[r²SCAN+rVV10] bare MgO(100), surface O atom (bonded to 5 Mg, and to In of the adsorbate; 0.2 Å above the adsorbate-free surface's top heavy atom) beside intact adsorbed InMe3, coverage 0.71 per nm²: shortest O-Mg bond distance = 2.15 Å, O-Mg bond length (max) = 2.28 Å, surface–adsorbate O–In bond length = 2.30 Å